Computed values

Ni3InSnS2 (R-3m) (+0.75% biaxial strain in the (0001) plane) was studied in PET-MAD-S 1.6 (machine-learned potential), where its V/N equals 16.3 Å3/atom.